DFT results

HSE06 gives Li2Mg3BiSbTe (P3m1) a calculated bandgap energy of 1.72 eV.
HSE06 gives SrCa(CO3)2 (R-3, No. 148) a calculated bandgap energy of 6.95 eV.
r²SCAN predicts that Co4Si3 (Pnma, No. 62) has a formation energy per atom of -0.37 eV atom⁻¹.
r²SCAN gives Cu3ScO6 (C2/c, No. 15) a volume per atom of 10.4 Å³/atom.
r²SCAN gives Cr4InGaC2 (P-6m2, No. 187) a largest atomic magnetic moment of 2.03 μB, a magnetization of 0.05 T, a Fermi-level spin polarization magnitude of 33 % and a ferromagnetic stabilization energy relative to the lowest competing magnetic order of -116 meV per magnetic atom.
r2SCAN+rVV10 predicts that RuNF2 (P2_1/c, No. 14) has a volume per atom of 11.7 Å³/atom.
r²SCAN gives CsNi3Ag5 (P6/mmm, No. 191) (remark: the magnetic order is undecided) a largest atomic magnetic moment of 0.48 μB, a magnetization of 0.08 T, a Fermi-level spin polarization magnitude of 35 % and a ferromagnetic stabilization energy relative to the lowest competing magnetic order of 0.0 meV per magnetic atom.
r2SCAN+rVV10 gives the (010) surface of Bi2Mo3O12 (P21/c) an E_vac − E_VBM of 7.74 eV.